1. La4MgW8O27 (space group P-3c1, trigonal): r²SCAN bulk modulus 206 GPa
2. LaNpO4 (space group P4/mmm, tetragonal): r2SCAN+U bulk modulus 190 GPa